Compound, Space group, Theory, Result
triclinic ordered CdSn0.5Ge0.5Br4, P-1, r2SCAN+rVV10, average distance between Sn and its 6 nearest neighbours 2.957 angstrom
orthorhombic CaPb3S5Sn, Imm2, HSE06, average distance between Sn and its 6 nearest neighbours 2.944 angstrom
orthorhombic ordered Sn0.25Ge0.75O2, Immm, r2SCAN, average distance between Sn and its 6 nearest neighbours 2.020 angstrom
monoclinic GePbSe8Sn2, P2/m, rVV10, average distance between Sn and its 6 nearest neighbours 2.840 angstrom; average distance between Pb and its 6 nearest neighbours 2.939 angstrom
orthorhombic PbS2Se3Sn4, Imm2, r2SCAN, average distance between Sn and its 6 nearest neighbours 3.006 angstrom
monoclinic HfS8Sn3, P2, r2SCAN, average distance between Sn and its 6 nearest neighbours 2.569 angstrom; average distance between Hf and its 6 nearest neighbours 2.536 angstrom
monoclinic HgPbSn2Te4, P2/m, r2SCAN, average distance between Sn and its 6 nearest neighbours 3.154 angstrom
TiZrSnS2Se4, Cm, r2SCAN+D3(BJ), average distance between Sn and its 6 nearest neighbours 2.634 angstrom; average distance between Zr and its 6 nearest neighbours 2.623 angstrom
monoclinic Ca3PbSn2Te6, C2/m, HSE06, average distance between Sn and its 6 nearest neighbours 3.187 angstrom; average distance between Pb and its 6 nearest neighbours 3.231 angstrom
triclinic PtS4Se2Sn3Te2, P1, r2SCAN+D3(BJ), average distance between Sn and its 6 nearest neighbours 2.691 angstrom
Sr4TiSnO8, C2/m, r2SCAN, average distance between Sn and its 6 nearest neighbours 2.041 angstrom; average distance between Ti and its 6 nearest neighbours 1.958 angstrom